Calculated properties

1. PdRaO2 (Cmcm, No. 63), Se substitutional on O (SeO), 1 out of 16: r2SCAN meta-GGA substitutional energy 1.75 eV